DFT results

formula, space group, functional, bulk modulus B [GPa]
Al₄Ni₉Ta₃, "Pm3̄m, no. 221", r²SCAN, 196
AuInZr, "F4̄3m, no. 216", r²SCAN, 119